DFT results

Calculations on the reaction O-SnI3* + H2O → O-SnI2(OH)* + HI (co-reactant's ligand exchange; following O-H* + SnI4 → O-SnI3* + HI; the grafted Sn is bonded to two O of the surface; one surface proton has also moved) on hydroxylated wurtzite ZnO(0001), with 5.6 bridging OH per nm² (1.08 nm² cell) with RPBE//r2SCAN+rVV10 (remark: not checked against measurements; the polar slab has an unscreened field) yield a binding energy before reaction (negative if bound) of -0.66 eV and a reaction energy for the lowest-energy site found, between separated reactants and separated products of 0.90 eV.